DFT (PBEsol) run on Cd6HgSeTe6 (space group #8) (remark: doubtful: it includes the strain energy of another functional's geometry) finished: heat of formation = -0.35 eV/atom
PBE+D3(BJ) run on Sn3S5Se (space group #156), at a pressure of 1 GPa finished: volume per atom = 22.3 Å³ per atom
PET-OMAD-S (machine-learned potential) run on K2As4S7 (space group #15) finished: lowest optical-branch frequency at the BZ center (negative for an imaginary mode) = 30.65 cm-1
DFT (PBEsol) run on SrZrZn6Ge3 (space group #174) finished: density = 6.780 g cm⁻³, mean nearest-neighbour (NN) spacing = 2.597 angstrom, lattice parameter a = 7.478 angstrom, unit-cell parameter c = 3.990 angstrom, average distance from the Zr site to its 9 nearest neighbors = 2.924 angstrom
PBE0 run on CSi11 (space group R3) finished: calculated direct gap E_g,dir = 2.049 eV
GFN1-xTB (tight binding) run on β-Sn, -1% biaxial strain parallel to (001) finished: lowest optical-branch frequency at the BZ center (negative for an imaginary mode) = -54.20 cm-1
DFT (PBEsol) run on HfTa3Si2Ge2 (space group Pm) finished: heat of formation = -0.36 eV/atom
DFT (LDA) run on NbSSe (space group #187) (remark: doubtful: it includes the strain energy of another functional's geometry) finished: heat of formation = -1.06 eV/atom